First-principles data

We ran r²SCAN-D4//PBE0-D3(BJ) on the gas-phase reaction [InH2F]2 → 2 InH2F (remark: not checked against measurements) and found that its dissociation enthalpy at 298 K is 197.4 kJ/mol.
When the gas-phase reaction Nb2I10 → 2 NbI5 is calculated with r²SCAN-D4//PBE0-D3(BJ) (remark: not checked against measurements), the dissociation enthalpy at 298 K is 39.5 kJ/mol.
When the gas-phase reaction [GaCl2(NH2)]2 → 2 GaCl2(NH2) is calculated with ωB97M-V//PBE0-D3(BJ) (remark: not checked against measurements), the dissociation enthalpy at 298 K is 225.3 kJ/mol, the Gibbs energy of reaction at 298 K and 1 bar is 160 kJ/mol, the Gibbs energy of reaction at 500 K and 1 bar is 113 kJ/mol and the Gibbs energy of reaction at 700 K and 1 bar is 66 kJ/mol.
When the gas-phase reaction [Cu(OMe)]2 → 2 Cu(OMe) is calculated with ωB97M(2)//PBE0-D3(BJ) (remark: not checked against measurements), the dissociation enthalpy at 298 K is 215.7 kJ/mol.
When the gas-phase reaction [La(OSiMe3)3]2 → 2 La(OSiMe3)3 is calculated with PBE0-D3(BJ) (remark: not checked against measurements), the dissociation enthalpy at 298 K is 247.3 kJ/mol and the reaction entropy at 298 K and 1 bar is 226 J/(mol K).
We ran r²SCAN-D4//PBE0-D3(BJ) on the gas-phase reaction Zr2Br8 → 2 ZrBr4 (remark: not checked against measurements) and found that its dissociation enthalpy at 298 K is 22.8 kJ/mol.
We ran ωB97M-V//PBE0-D3(BJ) on the gas-phase reaction [InH2I]2 → 2 InH2I (remark: not checked against measurements) and found that its dissociation enthalpy at 298 K is 109.2 kJ/mol, its Gibbs energy of reaction at 298 K and 1 bar is 61 kJ/mol, its Gibbs energy of reaction at 500 K and 1 bar is 25 kJ/mol and its Gibbs energy of reaction at 700 K and 1 bar is -9 kJ/mol.
When the gas-phase reaction [Ag(NEtMe)]2 → 2 Ag(NEtMe) is calculated with r²SCAN-D4//PBE0-D3(BJ) (remark: not checked against measurements), the dissociation enthalpy at 298 K is 191.3 kJ/mol.
When the gas-phase reaction [Ga(OH)]2 → 2 Ga(OH) is calculated with CCSD(T)//PBE0-D3(BJ) (remark: not checked against measurements), the dissociation enthalpy at 298 K is 111.4 kJ/mol.
We ran CCSD(T)//PBE0-D3(BJ) on the gas-phase reaction [Al(OH)3]2 → 2 Al(OH)3 (remark: not checked against measurements) and found that its dissociation enthalpy at 298 K is 243.5 kJ/mol.
When the gas-phase reaction [La(OiPr)3]2 → 2 La(OiPr)3 is calculated with ωB97M(2)//PBE0-D3(BJ) (remark: not checked against measurements), the dissociation enthalpy at 298 K is 239.3 kJ/mol.
We ran CCSD(T)//PBE0-D3(BJ) on the gas-phase reaction Rh2Cl2(CO)4 → 2 RhCl(CO)2 (remark: not checked against measurements) and found that its dissociation enthalpy at 298 K is 252.6 kJ/mol.
We ran ωB97M(2)//PBE0-D3(BJ) on the gas-phase reaction [GaCl]2 → 2 GaCl and found that its dissociation enthalpy at 298 K is 56.8 kJ/mol.
We ran CCSD(T)//PBE0-D3(BJ) on the gas-phase reaction [InFCl2]2 → 2 InFCl2 and found that its dissociation enthalpy at 298 K is 199.7 kJ/mol.
We ran ωB97M(2)//PBE0-D3(BJ) on the gas-phase reaction [AlCl2(OtBu)]2 → 2 AlCl2(OtBu) (remark: not checked against measurements) and found that its dissociation enthalpy at 298 K is 308.9 kJ/mol.
We ran ωB97M(2)//PBE0-D3(BJ) on the gas-phase reaction [SrEt2]2 → 2 SrEt2 (remark: not checked against measurements) and found that its dissociation enthalpy at 298 K is 243.7 kJ/mol.
When the gas-phase reaction [SnBr2]2 → 2 SnBr2 is calculated with ωB97M(2)//PBE0-D3(BJ), the dissociation enthalpy at 298 K is 105.6 kJ/mol.
We ran ωB97M(2)//PBE0-D3(BJ) on the gas-phase reaction [Ga(SMe)3]2 → 2 Ga(SMe)3 (remark: not checked against measurements) and found that its dissociation enthalpy at 298 K is 121.5 kJ/mol.
When the gas-phase reaction [Al(OMe)3]2 → 2 Al(OMe)3 is calculated with r²SCAN-D4//PBE0-D3(BJ) (remark: not checked against measurements), the dissociation enthalpy at 298 K is 267.9 kJ/mol.
When the gas-phase reaction [ScCl3]2 → 2 ScCl3 is calculated with CCSD(T)//PBE0-D3(BJ) (remark: not checked against measurements), the dissociation enthalpy at 298 K is 214.5 kJ/mol.
We ran ωB97M-V//PBE0-D3(BJ) on the gas-phase reaction [BH2I]2 → 2 BH2I (remark: not checked against measurements) and found that its dissociation enthalpy at 298 K is 104.6 kJ/mol, its Gibbs energy of reaction at 298 K and 1 bar is 54 kJ/mol, its Gibbs energy of reaction at 500 K and 1 bar is 18 kJ/mol and its Gibbs energy of reaction at 700 K and 1 bar is -18 kJ/mol.
We ran PBE0-D3(BJ) on the gas-phase reaction Al2(CH3CH(CH2)CH3)6 → 2 Al(CH3CH(CH2)CH3)3 (remark: not checked against measurements) and found that its dissociation enthalpy at 298 K is 82.1 kJ/mol and its reaction entropy at 298 K and 1 bar is 226 J/(mol K).
When the gas-phase reaction [Sr(acac)2]2 → 2 Sr(acac)2 (acac: acetylacetonato) is calculated with r²SCAN-D4//PBE0-D3(BJ) (remark: not checked against measurements), the dissociation enthalpy at 298 K is 169.6 kJ/mol.
When the gas-phase reaction [GaH2(OMe)]2 → 2 GaH2(OMe) is calculated with CCSD(T)//PBE0-D3(BJ) (remark: not checked against measurements), the dissociation enthalpy at 298 K is 193.6 kJ/mol.